r²SCAN + T-matrix and Boltzmann transport run on 3C-SiC (F-43m), Zn on C's site, charge +4, Zn relaxed off the site, like an interstitial beside a vacancy, no free-carrier scattering (remark: this method missed its lab check on dopants that give free carriers; the defect's scattering is probably a little low; may not be converged in the phonon mesh; rough, as it's largely extrapolated to long waves) finished: phononic thermal conductivity at 300 K with 1 × 10²¹ defects per cubic centimetre = 62.6 W/m-K
HSE06 (partly with r²SCAN force constants) + T-matrix and Boltzmann transport run on GaInZnO4 (R3m), substitutional lithium on the indium site, ordered model, charge -2, no free-carrier scattering, 1e20 defects/cm³, averaged over directions (remark: the same calculation in r2SCAN missed its lab check on dopants that give free carriers; the defect's scattering is probably a little low; the real, disordered material conducts heat much less well; rough, as an atom is too loosely held to be harmonic) finished: phonon thermal conductivity k_ph at 300 K for a Casimir length of 20 nm = 4.84 W/m-K, phonon thermal conductivity k_ph at 300 K for a Casimir length of 100 nm = 8.08 W/m-K, phonon thermal conductivity k_ph at 300 K for a Casimir length of 1000 nm = 13.4 W/m-K
PBEsol (partly with r²SCAN force constants) + T-matrix and Boltzmann transport run on wurtzite AlN (P6_3mc), substitutional gold on the aluminum site, charge +1, 3 unpaired electrons, no free-carrier scattering, 1e20 defects/cm³, averaged over directions (remark: the same calculation in r2SCAN missed its lab check on dopants that give free carriers; leaves out scattering by the defect's spin or reorientation; from a small supercell, whose images affect the defect strongly) finished: lattice thermal conductivity κ_L at 300 K in the mass-only approximation for defect scattering = 111 W/m-K